DFT results

With transition-state theory on r2SCAN+rVV10, we obtain for MoCl5 adsorbed on a full inhibitor layer of (dimethylamino)dimethyl(octyl)silane (bound by SiMe2(nOct)(NMe2) + H* → SiC10H23* + C2H7N; 2.8 per nm²) on amorphous SiO2 surface bearing 4.1 OH groups per nm² (1.45 nm² cell) (remark: not checked against measurements; one patch of a glass that a learned potential made; the slab has a lower form; with estimated vibrations) an Arrhenius E_des for intact molecular desorption at 400 °C of 0.69 eV, a log10 of the frequency factor for molecular desorption in s⁻¹ at 400 °C of 16.5, a decadic logarithm of the molecular desorption rate constant in s⁻¹ at 250 °C of 9.9, a decadic logarithm of the molecular desorption rate constant in s⁻¹ at 400 °C of 11.4 and a decadic logarithm of the molecular desorption rate constant in s⁻¹ at 550 °C of 12.3.

Calculations on the reaction Ru(PhEt)(Et-chd) → Ru(PhEt)* + Et-chd* (Ru(PhEt)(Et-chd) = (1-ethyl-1,4-cyclohexadiene)(ethylbenzene)ruthenium) at a full inhibitor layer of acetylacetone (enol) (bound by Hacac → C5H7O2* + ½ H2; 2.7 per nm²) on bare Cu(111) (1.48 nm² cell) with optB88-vdW//r2SCAN+rVV10 (remark: not checked against measurements; the inhibitors move aside, over an unknown barrier) yield a reaction energy from the separated reactants to the adsorbed products of -0.81 eV.

Calculations on the reaction HfCp(NMe2)3 → Hf(C5H5)(NMe2)2* + NMe2* (HfCp(NMe2)3 = (cyclopentadienyl)tris(dimethylamido)hafnium) at a full inhibitor layer of butyltrihydroxysilane (bound by Si(nBu)(OH)3 → SiC4H11O3* + ½ H2; 5.4 per nm²) on bare W(110) surface (1.48 nm² cell) with rev-vdW-DF2//r2SCAN+rVV10 (remark: not checked against measurements; a surface atom is drawn up, over an unknown barrier; from a constrained structure, not a true saddle) yield a transition-state energy relative to the separated reactants of 10.29 eV, a barrier height measured from the adsorbed state of 10.76 eV and an ETS(inhibited) − ETS(uninhibited), each at its best site of 12.67 eV.

Calculations on the reaction [C8H18O3P]H* + Ru(EtCp)2 → [C8H18O3P]Ru(EtCp)* + EtCpH (Ru(EtCp)2 = bis(ethylcyclopentadienyl)ruthenium) at a full inhibitor layer of octylphosphonic acid (bound by OctPO3H2 → PC8H18O3* + ½ H2; 5.7 per nm²), less one molecule per cell, on bare Ru(0001) surface (1.57 nm² cell) with r2SCAN+rVV10 (remark: not checked against measurements; a product has no bond to the surface, and might desorb; the reference layer relaxed to a lower form) yield a reaction energy from the separated reactants to the adsorbed products of 2.49 eV.